Simulation summary

Calculations on an As dangling bond (backed by two Ga) with O in place of the As near the interface of Al2O3 on As-terminated GaAs(001) (0.7 Å below the upper Al₂O₃/As-terminated GaAs(001) interface (interface 1), in the GaAs) with r²SCAN (remark: one site in one model; not checked against measurements) yield a passivation reaction energy (negative if exothermic) exchanging atoms with O2 molecules and grey As (Fermi level at mid-gap of GaAs) of -1.91 eV.
With rev-vdW-DF2, we obtain for parallel bilayer WSi₂N₄, AbBcBbA BcCaCcB → AbBcBbA CaAbAaC sliding (with +4% biaxial strain applied, stacking notation starts at the bottom, capitals mark anions) (remark: not checked against measurements) a lattice constant set equal to that of the correspondingly strained monolayer of 3.025 angstrom, a change in the electrostatic potential jump, upper minus lower vacuum of -435.0 mV, a 2D switchable OOP polarization (half the absolute change in dipole moment per area) of 1.926 pC/m, a max. interlayer shear stress of 587 MPa, a second-order 2D elastic constant C11 of a single sheet of 428.7 N/m and a second-order 2D elastic constant C12 of a single sheet of 89.2 N/m.
Calculations on a magnesium–zinc defect pair (Mg_Ga–Zn_Ga) in monoclinic Ga₂O₃ (charge -1, spin 1/2, on the Ga site with 4 O at a mean 1.84 Å and the Ga site with 6 O at a mean 2.00 Å, about C1 symmetry, nucleus: O with 3 Ga at 1.86 to 1.99 Å, 2.53 Å from the atom with the most spin) with DD-PBE0 on HSE06 geometries yield a ¹⁷O hyperfine coupling (A_xx + A_yy + A_zz)/3 of -30.2 MHz, an electron–nuclear dipolar coupling constant T for ¹⁷O (A∥ = A_iso + 2T) of -20.6 MHz, a nuclear quadrupole coupling constant of ¹⁷O of 3.69 MHz and a Voronoi atomic spin population ρ of 0.116 electrons.
Calculations on the band of the umbrella of CH3 bonded to Si (3 modes per cell) at the reacting site before the step O-SiMe3* + BCl3 → O-BCl2* + SiMe3Cl (earlier: SiMe3(NMe2) binds at O-H and loses NMe2 as HNMe2) on OH-terminated α-cristobalite SiO₂(101) with 4.9 single Si-OH groups per nm² (in-plane cell area of 1.6 nm²) with r²SCAN+rVV10 (remark: such values missed their lab check in r2SCAN+rVV10) yield a minimum harmonic wavenumber among the band's modes of 1268 cm-1 and a ν̃_harm of the band's highest-wavenumber component of 1279 cm-1.
With harmonic transition-state theory on optB88-vdW//rev-vdW-DF2, we obtain for the reaction Si3H8* + F* → SiH3SiH2SiH2* + HF* on Si/Ti-terminated Ti5Si3(0001) (remark: the same calculation in rev-vdW-DF2 missed its lab check on barriers; the program warned about an electronic state; a much lower path may exist; only an estimate, as no saddle converged) a lg(k_f/s⁻¹) at 200 °C, site-normalised, unit coverages of -12.6, a lg(k_f/s⁻¹) at 300 °C, site-normalised, unit coverages of -8.2 and a lg(k_f/s⁻¹) at 400 °C, site-normalised, unit coverages of -5.0.
Calculations on a palladium atom occupying an indium lattice site in ZB InP (spin-polarized, total moment 3 μB at charge state 0 and 2 μB at charge state -1) with HSE (remark: the spin is unsure; such barriers missed their lab check, and real ones can be far lower) yield a Marcus-theory energy barrier to electron capture, initial charge 0 of 0.37 eV, a hole capture barrier E_b (classical, CCD, initial charge state q = -1) of 0.51 eV and a hole capture barrier from Marcus theory (initial charge state -1) of 0.38 eV.
With r²SCAN+rVV10, we obtain for a ferroelectric Pca2_1 Hf₀.₅Zr₀.₅O₂(001) film sandwiched between W(110) electrodes under short-circuit conditions (8 cation planes thick, ordered alloy, bcc W strained to fit the film, abrupt single-domain model, polarization counted from cubic fluorite, with Zr in place of all the outermost cations at its top interface, polarized away from the top interface) (remark: not checked against measurements) a ratio of the out-of-plane polarization in the middle of the film to that of the bulk of 107 %.
Calculations on zinc blende ZnO with Na on 8.33% of the cation sites and compensating vacancies on 4.17% of the O sites (stress-free, one quasi-random Zn44Na4O46 cell) with r²SCAN+rVV10 (remark: not checked against measurements) yield a lattice constant a of 4.568 angstrom.
With ωB97X-D3(BJ), we obtain for the exchange reaction Ti(CH₃)Cl₃(g) + AlI₃(g) → TiCl₃I(g) + Al(CH₃)I₂(g) a first reactant's reacting Ti–C bond length of 2.01 angstrom, a Mayer bond order of the reacting Ti-C bond in the first reactant of 1.20, a Ti Hirshfeld charge (first reactant) of 0.45 e, a separation between the Al and I atoms of the second reactant's reacting bond of 2.43 angstrom, a MBO(Al–I) for the reacting bond in the second reactant of 1.29 and a Hirshfeld charge at the Al center of the second reactant of 0.35 e.
With rev-vdW-DF2, we obtain for CH₃OH on Mo(321) with 7.2 preadsorbed Cl atoms per nm² (in-plane cell area 1.11 nm²) a net atoms-in-molecules (AIM) charge of the adsorbate of 0.00 e, an adsorption-induced work function change of -0.51 eV and a highest-frequency harmonic mode of the adsorbate of 3092 cm-1.
Calculations on an O atom (neighbours Ga at 1.95 Å (which has 5 O), In at 2.13 Å (6 O), In at 2.16 Å (6 O), In at 2.22 Å (6 O)) in amorphous In-Ga oxide (In:Ga = 2:1) (defect-free, quenched sample 7, 1 eV broadening, energy scale calibrated to ZnO's measured peak) with r²SCAN with a full core hole (remark: such values missed their lab check; a learned potential made the glass) yield an O K-edge absorption onset at a cross section of 0.25 Mb of 531.88 eV, an absorption-weighted mean photon energy ⟨E⟩ at the O K edge from 528 to 548 eV of 538.72 eV, a X-ray absorption peak energy E_p (O K edge, 1st of 3 peaks) of 534.1 eV, an O K-edge NEXAFS peak energy (2nd peak out of 3) of 538.3 eV and an O K-edge XANES peak position (peak 3 of 3) of 541.2 eV.
Calculations on the reaction CF3CO* → CCF3* + O* on Ir(111) precovered with 5.8 O per nm² (1.03 nm² cell) with RPBE//rev-vdW-DF2 (remark: the barrier may be too high, as the path starts above the reactants' lowest state) yield an activation energy from the adsorbed reactant of 2.14 eV, an E_a,rev (from separately adsorbed products) of 1.67 eV and a change in transition-state energy from the clean surface, with both energies relative to the gas of 0.83 eV.